DFT results

Q: What does r²SCAN give for BeAuF3 (I212121, no. 24)?
A: The density is 6.56 g/cm³ and the cohesive energy is 4.29 eV/atom.

Q: What does r²SCAN give for MgIn2O4 (Imma, no. 74)?
A: The density is 6.02 g/cm³, the energy above competing phases is 33 meV/atom and the cohesive energy is 4.69 eV/atom.

Q: What does r²SCAN give for BiZn2VO6 (P-1, no. 2)?
A: The density is 6.22 g/cm³, the energy above competing phases is 3 meV/atom and the cohesive energy is 4.62 eV/atom.

Q: What does r²SCAN give for Li2Ru4RhIr (P3m1, no. 156)?
A: The density is 10.92 g/cm³, the energy above competing phases is 100 meV/atom, the cohesive energy is 5.14 eV/atom and the states at Fermi level is 0.75 per eV per atom.

Q: What does r²SCAN+rVV10 give for Ti3C2Cl2 (P-3m1)?
A: The density is 3.96 g/cm³, the energy above competing phases is 1 meV/atom, the cohesive energy is 6.16 eV/atom and the states at Fermi level is 0.29 per eV per atom.

Q: What does r²SCAN give for RbNaPb2Te3 (R3m, no. 160)?
A: The density is 5.81 g/cm³, the energy above competing phases is 56 meV/atom and the cohesive energy is 2.79 eV/atom.

Task: estimate the r²SCAN+rVV10 result for KSb (P42, no. 77).
Answer: density 3.52 g/cm³ and cohesive energy 2.34 eV/atom
When KSb (LiAs type, P21/c) is measured, the density is 3.571 g/cm³ (single crystal, X-ray density, X-ray diffraction).

Task: estimate the r²SCAN result for PbBiO2I (Cmcm, no. 63).
Answer: density 8.35 g/cm³, energy above competing phases -51 meV/atom and cohesive energy 3.63 eV/atom

Task: estimate the r²SCAN result for inverse perovskite LiBaH3.
Answer: density 3.83 g/cm³, energy above competing phases -58 meV/atom and cohesive energy 2.75 eV/atom
In experiments on it, the density is 3.756 g/cm³ (perovskite, X-ray powder diffraction).

Q: What does r²SCAN give for YbGa4 (C2/m)?
A: The density is 7.76 g/cm³, the energy above competing phases is -7 meV/atom, the cohesive energy is 3.10 eV/atom and the states at Fermi level is 0.24 per eV per atom.

Task: estimate the r²SCAN result for LiCu2Si (Fm-3m, no. 225).
Answer: density 5.81 g/cm³, energy above competing phases 10 meV/atom, cohesive energy 3.72 eV/atom and states at Fermi level 0.22 per eV per atom

Task: estimate the r²SCAN+D4 result for Hg(SCN)Cl (Pnma, no. 62).
Answer: density 4.52 g/cm³ and energy above competing phases 265 meV/atom

Q: What does GGA-PBEsol give for Li2CaMg2Tl5 (P4/mmm, no. 123)?
A: The density is 8.09 g/cm³ and the states at Fermi level is 0.37 per eV per atom.

Q: What does r²SCAN+rVV10 give for NaCuTe (P63/mmc)?
A: The density is 5.10 g/cm³, the energy above competing phases is 24 meV/atom and the cohesive energy is 3.16 eV/atom.

Q: What does r²SCAN+rVV10 give for BaZrSe3 (Cmc21, no. 36)?
A: The density is 5.47 g/cm³, the energy above competing phases is 74 meV/atom and the cohesive energy is 5.15 eV/atom.

Task: estimate the r²SCAN result for NaLiBr2 (Pmc21, no. 26).
Answer: density 2.66 g/cm³, energy above competing phases 53 meV/atom and cohesive energy 3.05 eV/atom

Task: estimate the r²SCAN result for LiMgVO4 (Imma, no. 74).
Answer: density 3.48 g/cm³, energy above competing phases 8 meV/atom and cohesive energy 5.49 eV/atom

Q: What does r²SCAN give for LaAl3S6 (R3)?
A: The density is 3.05 g/cm³, the energy above competing phases is 83 meV/atom and the cohesive energy is 4.75 eV/atom.

Q: What does r²SCAN give for SbS3F5 (C2)?
A: The density is 2.79 g/cm³, the energy above competing phases is 66 meV/atom and the cohesive energy is 3.31 eV/atom.

Task: estimate the r²SCAN+rVV10 result for Si2ON2 (Cmc21).
Answer: density 2.83 g/cm³, energy above competing phases -17 meV/atom and cohesive energy 6.29 eV/atom
As measured, Si2ON2 (Cmc21) has a density of 2.81 g/cm³ (orthorhombic, theoretical density).

Q: What does r²SCAN give for RbPt4Si4 (I4/m, no. 87)?
A: The density is 9.82 g/cm³, the energy above competing phases is -70 meV/atom, the cohesive energy is 5.40 eV/atom and the states at Fermi level is 0.12 per eV per atom.

Q: What does r²SCAN give for MgNb2B6 (P6/mmm, no. 191)?
A: The density is 5.41 g/cm³, the energy above competing phases is 32 meV/atom, the cohesive energy is 6.34 eV/atom and the states at Fermi level is 0.29 per eV per atom.

Task: estimate the r²SCAN+D4 result for HfAsI (P3m1).
Answer: density 7.22 g/cm³ and energy above competing phases 197 meV/atom

Task: estimate the r²SCAN+rVV10 result for CuTh2N3 (Immm, no. 71).
Answer: density 9.49 g/cm³ and cohesive energy 6.59 eV/atom